* alpha-Al2O3 in R-3c, Y on Al's site next to a vacancy of Al, charge 0, spin 1/2, about C1 symmetry, nucleus: Al with 6 O at 1.86 to 1.94 Å, 1.89 Å from the atom with the most spin: PBEsol on HSE06 geometries (remark: a lower, rearranged state exists; the isotropic part lacks core polarization) ²⁷Al isotropic hyperfine coupling constant -15.1 MHz, ²⁷Al anisotropic hyperfine constant b (A∥ = a + 2b) 0.75 MHz
* bilayer of a-Al2O3 on top of a-InGa3Zn2O8, O atom (bonded to 2 Al at 1.78 to 1.89 Å and 1 Ga at 1.90 Å; 1.4 Å into the amorphous Al2O3 from the interface) in a stack: r2SCAN ΔSCF on HSE06 geometries (remark: atoms' shifts narrowly missed their lab check; one small model of the interface) O 1s XPS peak shift towards higher binding energy from the average position inside the amorphous Al2O3 0.40 eV
* an O vacancy near the interface of SiO2 on the polar faces of 4H-SiC, 0.4 Å into the amorphous SiO2 from interface 2, the C face, (000-1), of 4H-SiC against SiO2, total charge 0, reaction: Si-C + NH3 → Si-NH2 + H-C: DFT (r2SCAN) (remark: one path at one site in one model; the top is that of another move than the named bonds'; a higher saddle may be missing; an end point may not be fully relaxed; only H's modes are counted, with one too many at the saddle; not checked against measurements) forward-barrier shift from zero-point motion with hydrogen 0.001 eV, zero-point energy of the transition state minus that of the reactant state, with deuterium 0.000 eV, zero-point energy correction to the reverse barrier for hydrogen 0.031 eV, zero-point energy correction to the reverse barrier for deuterium 0.022 eV, zero-point energy contribution to ΔE of reaction, with hydrogen -0.031 eV, ΔE_ZPE (reaction, D) -0.022 eV
* single palladium adatom at an A-type step, with its square microfacet, on Ni(111): transition-state theory on r2SCAN+rVV10 with RPBE's prefactor (remark: this method missed its lab check on barriers) single-path hop rate of a step-attached adatom along the step foot at 25 °C 51000 s⁻¹, single-path hop rate of a step-attached adatom along the step foot at 100 °C 1.8e+06 s⁻¹, single-path hop rate of a step-attached adatom along the step foot at 250 °C 1.1e+08 s⁻¹, single-path hop rate of a step-attached adatom along the step foot at 400 °C 1.1e+09 s⁻¹
* gas-phase abstraction Co(Me-amd)2 + CH3 → Co(CH3NC(CH3)NCH2)(Me-amd) + CH4, Me-amd: N,N'-dimethylacetamidinate: transition-state theory with Eckart tunneling on ωB97M-V//ωB97X-D3(BJ) (remark: not checked against measurements) common logarithm of the high-pressure limiting rate coefficient in cm³ molecule⁻¹ s⁻¹ at 100 °C -21.7, common logarithm of the high-pressure limiting rate coefficient in cm³ molecule⁻¹ s⁻¹ at 200 °C -20.1, common logarithm of the high-pressure limiting rate coefficient in cm³ molecule⁻¹ s⁻¹ at 300 °C -19.0, common logarithm of the high-pressure limiting rate coefficient in cm³ molecule⁻¹ s⁻¹ at 400 °C -18.2
* gaseous Ir(MeCp)(cod), name: (1,5-cyclooctadiene)(methylcyclopentadienyl)iridium: G0W0@ωB97X-D3(BJ)//ωB97X-D3(BJ) (remark: not checked against measurements) binding energy of occupied level 13 counted down from the HOMO, degenerate levels counted once 12.6 eV, binding energy of occupied level 14 counted down from the HOMO, degenerate levels counted once 12.9 eV, binding energy of occupied level 15 counted down from the HOMO, degenerate levels counted once 13.0 eV, binding energy of occupied level 16 counted down from the HOMO, degenerate levels counted once 13.6 eV, binding energy of occupied level 17 counted down from the HOMO, degenerate levels counted once 14.0 eV, binding energy of occupied level 18 counted down from the HOMO, degenerate levels counted once 14.6 eV
* zinc-blende GaP in F-43m, N on P's site next to a vacancy of Ga, charge -2, spin 1/2, about C1 symmetry, nucleus: Ga with 4 P at 2.34 to 2.38 Å, 2.34 Å from the atom with the most spin: r2SCAN on HSE06 geometries (remark: the isotropic part lacks core polarization; in a test radical the isotropic part was over 25% off the all-electron value) isotropic hyperfine parameter a(⁶⁹Ga) -36.9 MHz, anisotropic part (A∥ − a_iso)/2 of the ⁶⁹Ga hyperfine interaction 1.05 MHz
* β-Si3N4(0001) with 6.0 NH2 and 6.0 NH per nm², band of the rock of NH2 bonded to Si (mixed with the bend of NH bonded to two Si; the lower in wavenumber of 2 such; one mode per cell) at the reacting site before the step N-MoF5* + NH3 → N-MoF4(NH2)* + HF (earlier: MoF6 binds at N-H and loses F as HF; one surface proton had also moved), 1.5 nm² cell: DFT-PBEsol (remark: not checked against measurements) absolute IR intensity A per cell (E-field perpendicular to the surface) 1.0 km/mol
* H-decorated V_O near the interface between amorphous Al2O3 and the (-201) face of β-Ga2O3, in the amorphous Al2O3, 0.7 Å away from interface 2: hybrid DFT (HSE06) (remark: one site in one model; a lower structure may be missing; the passivant doesn't stay bonded at the defect; binding against interstitial H probably comes from the glass's unlike sites, not an attraction; its depth differs with its charge; not checked against measurements) binding energy (positive if bound) relative to interstitial H 4.3 Å into the β-Ga2O3 (Fermi level at mid-gap of β-Ga2O3) 1.12 eV
* Al(CH3)Cl2 adsorbed on Rh(100): RPBE//rev-vdW-DF2 (remark: the same calculation in rev-vdW-DF2 missed its lab check; some starts fell apart, so it may be short-lived) chemisorption or physisorption energy (negative if bound) -1.09 eV, formation energy relative to Al(s), CH4(g), HCl(g) and H2(g) -2.51 eV
* OsSi (osmium monosilicide) in No. 221, free-standing 2.91 nm thick (110) film, thickness of 14 atomic planes: PBEsol + non-self-consistent spin-orbit coupling on rescaled r2SCAN geometries density of states at the Fermi level 0.275 states/(eV atom)
* Co substituting for Sc at the coincidence interface of Al3Sc(111) with Ta-terminated WC-type TaN(0001), most stable solute position, Γ = 1/0.87 atoms/nm², 1:4 interface supercell, twisted by 0°, TaN lattice strained -1.6% and -1.6%: DFT (r2SCAN) (remark: an idealized interface, with no sites tried inside the TaN) shortest Co-Al distance from the solute 2.62 Å, shortest Co-Ta distance from the solute 3.13 Å, Bader charge of solute Co -0.91 e, Hirshfeld magnetic moment on the Co solute atom 1.22 Bohr magnetons, atomic volume of the Co solute (Voronoi) 16.0 Å3
* Al on a Si site at the Si-terminated CoSi2(111)/N-terminated wurtzite AlN(000-1) coincidence interface, most stable solute position, Γ = 1/1.10 atoms/nm², 9:13 interface supercell, twisted by 13.9°, AlN lattice strained 0.7% and 0.7%: DFT (r2SCAN) (remark: an idealized interface, with no sites tried inside the AlN) shortest Al-N distance from the solute 2.09 Å, shortest Al-Co distance from the solute 2.37 Å, shortest Al-Si distance from the solute 2.58 Å, minimum Al-Al distance from the solute 2.66 Å, Bader charge of solute Al 2.29 e, atomic volume of the Al solute (Voronoi) 11.7 Å3
* GaAs(110), with one OH on each top Ga and one H on each top As, surface O atom (bonded to H and Ga, and to Al of the adsorbate; level with the adsorbate-free surface's top heavy atom) beside the adsorbed product of the step O-H* + AlMe3 → O-AlMe2* + CH4, coverage 0.74 per nm²: r2SCAN on r2SCAN+rVV10 geometries (remark: the surface is metastable, as it has a lower form; the product may have lower forms) net Bader charge of the oxygen atom in the ground state -1.37 e, QTAIM charge of O in the presence of the core hole, including the hole's charge -0.85 e
* non-crystalline In–Ga–Zn oxide with [In]:[Ga]:[Zn] = 1:2:1, O atom (bonded to 2 In and 1 Ga; 2.66 Å from the defect) at an O vacancy (charge +2; the missing O was bonded to 2 In, 1 Ga and 1 Zn; nearest metals Ga at 2.1 Å, In at 2.3 Å, Zn at 2.6 Å, In at 3.1 Å and Zn at 3.3 Å): LAK on r2SCAN geometries (remark: such values missed their lab check; a learned potential made the glass) ¹⁷O quadrupole coupling constant (C_Q) 4.13 MHz
* α-cristobalite SiO2(101) surface with 4.9 single silanol groups per nm², Hf atom (in C6H16HfN2O; bonded to O and 2 N, and to 2 O of the surface) of the adsorbed product of the step O-Hf(NEtMe)3* + O → O-HfO(NEtMe)2* + NEtMe (earlier: Hf(NEtMe)4 binds at O-H and loses NEtMe as HNEtMe), adsorbate coverage of 0.61 per nm²: PBEsol ΔSCF on r2SCAN+rVV10 geometries (remark: not checked against measurements; the product may have lower forms; less sure for a transition metal in a compound) Hf 4f7/2 XPS chemical shift vs. Hf bonded to 4 N in TEMAHf vapor 1.31 eV
* non-crystalline Ga-Zn oxide of metal composition Ga:Zn = 1:1, Zn atom (neighbours O at 1.92, 1.98, 1.99 and 1.99 Å; nearest metal Zn at 2.97 Å; 4.12 Å from the defect) at an O vacancy holding one H (charge 0; as H on metal; the missing O was bonded to 2 Ga and 1 Zn; nearest metals Ga at 1.9 Å, Ga at 2.0 Å, Zn at 3.4 Å, Ga at 3.7 Å and Ga at 3.7 Å): DFT (r2SCAN) (remark: not checked against measurements; a learned potential made the glass; the isotropic part lacks core polarization; this form is never the stable one in HSE06) ⁶⁷Zn Fermi contact coupling constant 9.4 MHz, ⁶⁷Zn hyperfine coupling Axx (smallest-magnitude principal value) 9.0 MHz, principal ⁶⁷Zn HFCC (middle in magnitude) 9.3 MHz, largest-magnitude principal component of the zinc-67 hyperfine interaction 9.9 MHz
* anatase titanium(IV) oxide, Sn substituting for Ti: DFT (r2SCAN) (remark: this charge state isn't settled) dNN(Sn–O) at q = +2 1.97 Å, displacement of Sn from the lattice site in charge state +2 0.07 Å
* wurtzite aluminium nitride, Zr substituting for Al next to Zr substituting for Al, charge -1, spin 1/2, about Cs symmetry, nucleus: Al with 4 N at 1.88 to 1.90 Å, 5.4 Å from the atom with the most spin, mean of 2 alike: DD-PBE0 on HSE06 geometries ²⁷Al quadrupolar coupling constant 1.75 MHz, net spin within the atom's Voronoi cell 0.002 electrons
* gas-phase dissociation AsH2(hmds)⁺ → AsH(hmds)⁺ + H, hmds: bis(trimethylsilyl)amido: ωB97M-V//ωB97X-D3(BJ) (remark: not checked against measurements) energy change on dissociation at 0 K 1.68 eV
* a bilayer of GaSe-type GaInS2 (S-Ga-In-S from the bottom) on GaSe in AbbA BccB stacking, sites lettered from the bottom, anions in capitals, strained to a common lattice: rev-vdW-DF2 (remark: not checked against measurements) out-of-plane potential difference (top minus bottom, in vacuum) -364.2 mV, interlayer shear mode of rigid layers 14.7 cm-1, layer-breathing phonon frequency with the layers treated as rigid 26.2 cm-1
* Si(100)(2×1) with 0.5 ML OH and 0.5 ML H paired on each dimer, with OH confined to one side of the row, N atom (in a molecule with no bond to the surface; bonded to H and 2 C; accepting an H bond from O, donating an H bond to O) of intact adsorbed HNMe2, adsorbate coverage of 0.85 per nm²: r2SCAN on r2SCAN+rVV10 geometries (remark: the surface is metastable, as it has a lower form) net Bader charge of the nitrogen atom in the ground state -1.23 e, QTAIM charge of N in the presence of the core hole, including the hole's charge -1.21 e, number of electrons gained by the adsorbate on core-hole formation from Bader analysis, which overestimates the charge transfer 0.14
* organosilica glass (SiCOH) with Si:CH3 = 3:1 (model composition Si30C10O55H30), reaction Si-CH3 + CH3OH → Si-OCH3 + CH4 of one molecule with one Si-CH3 bond, a single 1.83 Å bond, picked for its low product energy, between the attacked Si (bound to 3 O, 1 C) and the leaving C (bound to 3 H, 1 Si, angles to the bond 110°, 111°, 112°): r2SCAN+rVV10 (remark: barely checked against measurements; the glass is a bond-switching model; probably about 0.2 eV too low, to judge by coupled cluster on molecules) ΔE‡ (relative to the separated gas molecule and glass) 1.81 eV, energy barrier relative to the most stable pre-reaction complex at the bond 2.25 eV
* Int-1 in the solution-phase oxidation of the In-As bond in the InAs model In(OH)2(H2O)-AsH2 by Cl2 in water, 3 further explicit waters, etchant at 1 mol/L, multistep oxidation; at this point: with the bond whole and a new group other than water on the metal after the oxidant has split: ωB97M-V/SMD//B3LYP-D4 In-As Wiberg bond order (bond to the leaving group) 0.28, partial charge on the central In from IAO population analysis 1.37 e, IAO-derived partial atomic charge on the As being displaced 0.52 e, In-Cl Wiberg bond order (new bond) 0.62
* monoclinic ZrO2 in P21/c, Hf on Zr's site next to interstitial O, charge -1, spin 1/2, about C1 symmetry, nucleus: Zr with 8 O at 2.07 to 2.36 Å, 2.21 Å from the atom with the most spin: DD-PBE0 on HSE06 geometries (remark: this charge is never the stable one; the isotropic part lacks core polarization) ⁹¹Zr anisotropic hyperfine coupling constant b (A∥ = a + 2b) 0.45 MHz
* reaction CH3CH2OH* + Cl* → CH3CH2O* + HCl* on Ir(111) precovered with 7.8 Cl per nm², supercell area of 1.03 nm²: r2SCAN+rVV10//rev-vdW-DF2 (remark: the same calculation in rev-vdW-DF2 missed its lab check on clean surfaces' barriers; the barrier may be too high, as the path starts above the reactants' lowest state; the layer rearranges into a higher form than its reference, and a lower one may exist; the search may have missed a lower arrangement of the layer; it binds differently on the clean surface) coverage-induced shift of the transition-state energy from its clean-surface value, both relative to the gas phase 1.26 eV
* single Sn-for-Ti substitution 0.8 Å under the mixed Si–Ti termination of TiSi(210), b shortest, a longest axis, Sn relaxes away from the substitutional position: BEEF-vdW on rescaled rev-vdW-DF2 geometries (remark: the same calculation in rev-vdW-DF2 missed its lab check on pure metals) substitution energy referenced to solid α-Sn and solid Ti 2.24 eV, impurity segregation energy, E(this site) − E(same site type 5.1 Å deep) -2.42 eV
* Si0.5Ge0.5(100), with OH on each dimer's Si and H on its Ge, on alternate sides of the row, recoil ejection of Si(OH) from the surface, kick along the outward normal to the group Si(OH) as a whole, which has 2 Si-Si and 1 Si-Ge bonds to the surface and whose Si lies 2.18 Å below the highest atom, 1.22 nm² cell at 0 K, one trajectory after a recoil of 8.413 eV: r2SCAN molecular dynamics kinetic energy of Si(OH) along the surface normal at t = 8.79 fs 7.43 eV, kinetic energy of Si(OH) along the surface normal at t = 19.29 fs 5.14 eV, kinetic energy of Si(OH) along the surface normal at t = 29.79 fs 3.35 eV, kinetic energy of Si(OH) along the surface normal at t = 44.79 fs 2.38 eV, kinetic energy of Si(OH) along the surface normal at t = 61.29 fs 1.85 eV, kinetic energy of Si(OH) along the surface normal at t = 80.79 fs 1.31 eV
* MgO in Fm-3m, H on O's site, charge +1: r2SCAN + T-matrix (remark: not checked against measurements; the defect's scattering is probably a little low; a charged defect's resonance can depend on the cell's size) f_res,min from the phonon scattering phase shifts, sharp or broad resonance 11 THz
* gas-phase reaction MoO2(acac)2 + cyclo[NHSiH2NHSiH2] → MoO(cyclo[NSiH2NHSiH2])(acac)2(OH), second reactant: a molecular model of a silazane ring of two Si; surface modeled: silicon nitride; acac: acetylacetonate: transition-state theory with Eckart tunneling on PW6B95-D3(BJ)//ωB97X-D3(BJ) (remark: not checked against measurements; a structure keeps a stray imaginary mode) common logarithm of the high-pressure limiting rate coefficient in cm³ molecule⁻¹ s⁻¹ at 100 °C -33.0, common logarithm of the high-pressure limiting rate coefficient in cm³ molecule⁻¹ s⁻¹ at 200 °C -29.6, common logarithm of the high-pressure limiting rate coefficient in cm³ molecule⁻¹ s⁻¹ at 300 °C -27.4, common logarithm of the high-pressure limiting rate coefficient in cm³ molecule⁻¹ s⁻¹ at 400 °C -25.7
* clean cubic TaN(100) in a distorted geometry, Si atom (bonded to 2 H and 2 N, and to N of the surface) of intact adsorbed SiH2(NEt2)2, adsorbate coverage of 0.65 per nm²: RPBE ΔSCF on r2SCAN+rVV10 geometries (remark: not checked against measurements; the thin slab distorts; the surface is metastable, as it has a lower form; the slab is probably too thin, so it may be 0.4 eV off) core-level Si 2p3/2 binding-energy shift (relative to Si bonded to 2 H and 2 N in gaseous SiH2(NEt2)2, after adding the adsorbate-free surface's work function) -0.73 eV
* Mn substituting for Al at the coincidence interface of RuAl(110) with O-terminated α-quartz SiO2(0001), substituting on the most compressed Al site, one solute atom per 1.26 nm², matched at 10:6 surface cells, rotated by 0°, SiO2 strained by 1.1% and -1%: DFT (r2SCAN) (remark: not checked against measurements; an idealized interface, with no sites tried inside the SiO2; the partner has distorted; the host has moments that may be an artifact; the interface was relaxed in a higher electronic state) segregation energy E_seg (zero: solute substituting in bulk RuAl, negative: bound) -0.17 eV